First-principles data

r²SCAN shifted to the HSE06 gap with spin–orbit coupling gives NaPbBr2Cl (space group Cmcm) an energy at which direct absorption first reaches 1 per micrometre of 3.84 eV, a computed absorption threshold measured from the band-gap energy of 0.20 eV, an energy at which direct absorption first reaches 10 per micrometre of 3.99 eV, an α_dir(589 nm) of 0.00 per μm and a theoretical maximum power conversion efficiency of a 0.5 μm thick solar cell from direct absorption of 0.2 %.
r²SCAN predicts that SrRhGe2 (space group Cmcm) has an ε2^inter(0.5 eV) of 41, an ε2^inter(0.75 eV) of 36, an ε2^inter(1 eV) of 33, an ε2^inter(1.25 eV) of 23, an ε2^inter(1.5 eV) of 16 and an ε2^inter(2 eV) of 11.
r²SCAN gives La(HSO4)3 (space group P63) a mean atomic volume of 12.1 Å^3/atom.
r²SCAN predicts that Sc2Cu5Al5 (space group Pmmm) has a rigidity modulus of 80.5 GPa, a Young's modulus (Y) of 196 GPa, a ν of 0.22, a volumetric mass density of 4.96 g cm⁻³, a bulk modulus B of 116 GPa and a universal elastic anisotropy (AU) of 0.04.
r²SCAN+rVV10 predicts that RbCoCrTe3 (space group P21/m) has a Co-site μ_spin magnitude (incl. SOC) of 2.14 μ_B, a Cr-site μ_spin magnitude (incl. SOC) of 3.10 μ_B, a Te-site μ_spin magnitude (incl. SOC) of 0.12 μ_B and a net spin magnetic moment including spin–orbit interaction of 0.48 μB per formula unit.
r²SCAN+rVV10 predicts that In2HfF6 (space group P-3m1) has a Bader partial charge averaged over In sites of 0.94 e, a Bader partial charge averaged over Hf sites of 2.90 e and a Bader partial charge averaged over F sites of -0.80 e.
r²SCAN shifted to the HSE06 gap gives CuCd2F8 (space group C2/m) a computed absorption threshold measured from the band-gap energy of 0.03 eV, an energy at which direct absorption first reaches 10 per micrometre of 1.02 eV, an α_dir(589 nm) of 22 per μm and a theoretical maximum power conversion efficiency of a 0.5 μm thick solar cell from direct absorption of 30.1 %.
r²SCAN gives SrTiRh (space group P4/nmm) an ε2^inter(3 eV) of 9.1 and an ε2^inter(5 eV) of 8.3.
r²SCAN predicts that Rb2MgCdF6 (space group Fm-3m) has an electron effective mass of 0.55 m_0.
r²SCAN+rVV10 predicts that BaScSb (space group I4/mmm) has a Sc quadrupolar coupling magnitude of 14.4 MHz, a frequency of the uppermost Sc NQR line of 2.99 MHz, a zz component of the Sb electric-field-gradient tensor in its principal axis system of -0.09 ×10²¹ V/m², a Sb-site field-gradient asymmetry parameter of 0.00, a Sb quadrupolar coupling magnitude of 1.24 MHz and a frequency of the uppermost Sb NQR line of 0.373 MHz.
r²SCAN predicts that Ta4Al5 (space group I4/mmm) has a per-atom electron population of the occupied Ta(5d) states of 4.2, an occupied Ta 5d band centre relative to EF of -2.50 eV, a per-atom electron population of the occupied Al(3p) states of 2.2 and an occupied Al 3p band centre relative to EF of -4.06 eV.
r²SCAN gives Cs7O (space group P-6m2) a formation energy of -0.45 eV/atom.